Simulation summary

LAK on r2SCAN geometries predicts that F-43m BAs with [Be_B] = 2.3×10²¹ cm⁻³ (6.25% of B sites) (periodic array of neutral dopants, at the undoped r2SCAN lattice, no spin-orbit coupling) (remark: the same calculation in HSE06 missed its lab check) has a hole optical effective mass of 0.395 m0 and a bare free-carrier plasmon energy of 2.82 eV. TASK on r2SCAN geometries gives Si-doped BP (F-43m, 6.7×10²⁰ cm⁻³, 1.56% of P sites substituted) (periodic array of neutral dopants, at the undoped r2SCAN lattice, no spin-orbit coupling) (remark: the same calculation in HSE06 missed its lab check) a hole optical effective mass of 0.367 m0 and a bare free-carrier plasmon energy of 1.59 eV. LAK on r2SCAN geometries predicts that F-43m GaP with [Mg_Ga] = 1.5×10²¹ cm⁻³ (6.25% of Ga sites) (periodic array of neutral dopants, at the undoped r2SCAN lattice, no spin-orbit coupling) (remark: the same calculation in HSE06 missed its lab check) has a hole optical effective mass of 0.562 m0 and a bare free-carrier plasmon energy of 1.95 eV. TASK on r2SCAN geometries gives InAlP2 (P-4m2) with Be on 3.12% of the In sites (3.4×10²⁰ cm⁻³) (ordered alloy, periodic array of neutral dopants, at the undoped r2SCAN lattice, no spin-orbit coupling) (remark: the same calculation in HSE06 missed its lab check) a hole optical effective mass of 0.588 m0 and a bare free-carrier plasmon energy of 0.893 eV. r²SCAN gives F-43m GaAs with [Ca_Ga] = 1.4×10²¹ cm⁻³ (6.25% of Ga sites) (periodic array of neutral dopants, at the undoped r2SCAN lattice, no spin-orbit coupling) (remark: the same calculation in HSE06 missed its lab check; the mass is rough, as the band is strongly mixed) a hole optical effective mass of 0.702 m0 and a bare free-carrier plasmon energy of 1.64 eV. r²SCAN predicts that F-43m BP with [Ge_P] = 1.3×10²¹ cm⁻³ (3.12% of P sites) (periodic array of neutral dopants, at the undoped r2SCAN lattice, no spin-orbit coupling) (remark: the same calculation in HSE06 missed its lab check) has a hole optical effective mass of 0.430 m0 and a bare free-carrier plasmon energy of 2.07 eV. TASK on r2SCAN geometries predicts that C-doped AlSb (F-43m, 5.4×10²⁰ cm⁻³, 3.12% of Sb sites substituted) (periodic array of neutral dopants, at the undoped r2SCAN+rVV10 lattice, no spin-orbit coupling) (remark: the same calculation in HSE06 missed its lab check) has a hole optical effective mass of 0.418 m0 and a bare free-carrier plasmon energy of 1.33 eV.